Simulation summary

According to r²SCAN, an O atom (bonded to 1 In and 3 Zn at 1.83 to 2.43 Å) in amorphous InGaZnO4 of low density (4.75 g/cm³) (defect-free, quenched sample 6) (remark: such values missed their lab check; a learned potential made the glass) has a NQCC C_Q for ¹⁷O of -3.52 MHz and an asymmetry parameter of the nuclear quadrupole interaction of 0.63.